Computed values

| compound | case | theory | remark | result |
|---|---|---|---|---|
| entrance-channel complex of the gas-phase Rh(CH2CHCH2)(CO)2 + AlH3 → RhH(CO)2 + AlH2(CH2CHCH2) exchange reaction | multiplicity: singlet | ωB97X-D3(BJ) | - | Al-C distance (bond that the reaction forms) 3.22 Å; Al-C Mayer bond order (bond that the reaction forms) 0.00 |
| intermediate of the gas-phase ligand exchange Ni(CH2CHCH2)Cp + Al(CH3)2Cl → NiCpCl + Al(CH2CHCH2)(CH3)2 | 2S+1 = 1, both reactant-side and product-side bonds present | ωB97X-D3(BJ) | spin-contaminated | Al-C distance (bond that the reaction forms) 2.05 Å; Al-C Mayer bond order (bond that the reaction forms) 0.81 |
| transition state of the gas-phase ligand exchange Ru(C2H5)Cp(CO)2 + AlH(CH3)2 → RuHCp(CO)2 + Al(C2H5)(CH3)2 | on the singlet potential energy surface | ωB97X-D3(BJ) | - | Al-C distance (forming bond) 2.09 Å; Al-C Mayer bond order (forming bond) 0.71 |
| gaseous AlMe2(OEt) | name: ethoxodimethylaluminium | ωB97X-D3(BJ) | - | Al-C distance (center to ligand) 1.944 Å; Al-O distance 1.703 Å; C-Al-C angle 124 degrees; smallest C-Al-O angle 117 degrees; largest C-Al-O angle 119 degrees |
| intermediate in the gas-phase ligand metathesis Ti(CH3)Cl3 + AlH3 → TiHCl3 + AlH2(CH3) | 2S+1 = 1, both reactant-side and product-side bonds present | ωB97X-D3(BJ) | - | Al-C distance (bond that the reaction forms) 2.14 Å; Al-C Mayer bond order (bond that the reaction forms) 0.50 |
| insertion reaction AlH(CH3)2 + SiCl2 → AlH(SiCl2CH3)(CH3) in the gas phase | - | ωB97X-D3(BJ) | - | Al-C distance (reacting bond in the first reactant) 1.95 Å; Al-C Mayer bond order (reacting bond in the first reactant) 1.06; Hirshfeld charge on the Al in the first reactant 0.55 e |
| gaseous AlMe2(SiMe3) | name: dimethyl(trimethylsilyl)aluminium | ωB97X-D3(BJ) | - | Al-C distance (center to ligand) 1.962 Å; Al-Si distance 2.454 Å; C-Al-C angle 117 degrees; smallest C-Al-Si angle 121 degrees; largest C-Al-Si angle 122 degrees |
| gaseous Al(CF3)3⁻ | doublet, anion of: tris(trifluoromethyl)aluminium | ωB97X-D3(BJ) | - | Al-C distance (center to ligand) 2.060 Å; C-Al-C angle 106 degrees |